* N at the Σ5 [001] symmetric tilt grain boundary with (210) boundary plane in fcc Rh, at interstitial sites, 3.1 atoms nm⁻² of solute: r²SCAN shortest N-Rh distance 2.01 Å, Bader charge of the N solute -0.89 e, expansion normal to the boundary, relative to the clean one 0.16 Å